{"compound": "gas-phase addition WO2Cl2 + SiH3N(CH3)2 → WO(N(CH3)2)(SiH3O)Cl2", "method": "ωB97X-D3(BJ)", "ΔS‡(298 K, 1 bar) relative to separated reactants on the singlet surface [J/(mol K)]": -209.6, "vibrational zero-point component of Δ‡H on the singlet PES referenced to the separated reactants [kJ/mol]": 9.1}
{"compound": "gas-phase abstraction Ir(ethylcyclopentadienyl)(CO)2 + CH3 → Ir(cyclo[C(CH2CH2)CHCHCHCH])(CO)2 + CH4", "method": "ωB97X-D3(BJ)", "entropy of the doublet transition state relative to the separated reactants at 298 K and 1 bar [J/(mol K)]": -145.1, "zero-point energy of the doublet transition state relative to the separated reactants [kJ/mol]": -2.9}
{"compound": "gas-phase abstraction W((CH3)3CN)2(N(CH3)2)2 + H → W(CH3C(CH2)(CH3)N)((CH3)3CN)(N(CH3)2)2 + H2", "method": "ωB97X-D3(BJ)", "entropy of the doublet transition state relative to the separated reactants at 298 K and 1 bar [J/(mol K)]": -82.6, "zero-point energy of the doublet transition state relative to the separated reactants [kJ/mol]": -6.5}
{"compound": "gas-phase abstraction MoH2(EtCp)2 + OH → MoH2(cyclo[C(CHCH3)CHCHCHCH])(EtCp) + H2O", "method": "ωB97X-D3(BJ)", "entropy of the doublet transition state relative to the separated reactants at 298 K and 1 bar [J/(mol K)]": -143.8, "zero-point energy of the doublet transition state relative to the separated reactants [kJ/mol]": -3.8}
{"compound": "the gas-phase protolysis WOCl4 + CH3C(O)OH → WO(CH3C(O)O)Cl3 + HCl", "method": "ωB97X-D3(BJ)", "ΔS‡(298 K, 1 bar) relative to separated reactants on the singlet surface [J/(mol K)]": -162.5, "vibrational zero-point component of Δ‡H on the singlet PES referenced to the separated reactants [kJ/mol]": -8.1}
{"compound": "the gas-phase protolysis CrO2Cl2 + (CH3)3CNH2 → CrO2((CH3)3CNH)Cl + HCl", "method": "ωB97X-D3(BJ)", "ΔS‡(298 K, 1 bar) relative to separated reactants on the singlet surface [J/(mol K)]": -178.4, "vibrational zero-point component of Δ‡H on the singlet PES referenced to the separated reactants [kJ/mol]": -6.9}
{"compound": "the gas-phase oxidative addition Ru(cod)(CO)2 + CH4 → RuH(CH3)(cod)(CO)2", "system": "cod: 1,5-cyclooctadiene", "method": "ωB97X-D3(BJ)", "ΔS‡(298 K, 1 bar) relative to separated reactants on the singlet surface [J/(mol K)]": -150.7, "vibrational zero-point component of Δ‡H on the singlet PES referenced to the separated reactants [kJ/mol]": 1.1}
{"compound": "abstraction reaction NH2 + Al(N(CH3)2)3 → Al(CH3NCH2)(N(CH3)2)2 + NH3 (gas phase)", "method": "ωB97X-D3(BJ)", "entropy of the doublet transition state relative to the separated reactants at 298 K and 1 bar [J/(mol K)]": -137.7, "zero-point energy of the doublet transition state relative to the separated reactants [kJ/mol]": 0.3}
{"compound": "protonolysis reaction Pt(CH2CHCH2)2(g) + CH3SH(g) → Pt(CH2CHCH2)(CH3S)(g) + CH3CHCH2(g)", "method": "ωB97X-D3(BJ)", "ΔS‡(298 K, 1 bar) relative to separated reactants on the singlet surface [J/(mol K)]": -162.7, "vibrational zero-point component of Δ‡H on the singlet PES referenced to the separated reactants [kJ/mol]": -3.4}
{"compound": "the gas-phase ligand exchange PtH(CH3)(cod) + BH3 → PtH2(cod) + BH2CH3", "system": "cod: 1,5-cyclooctadiene", "method": "ωB97X-D3(BJ)", "ΔS‡(298 K, 1 bar) relative to separated reactants on the singlet surface [J/(mol K)]": -159.9, "vibrational zero-point component of Δ‡H on the singlet PES referenced to the separated reactants [kJ/mol]": 11.9}
{"compound": "gas-phase ligand exchange between SnH2Cl2 and SiH4 to form SnH3Cl and SiH3Cl", "method": "ωB97X-D3(BJ)", "ΔS‡(298 K, 1 bar) relative to separated reactants on the singlet surface [J/(mol K)]": -134.7, "vibrational zero-point component of Δ‡H on the singlet PES referenced to the separated reactants [kJ/mol]": 6.2}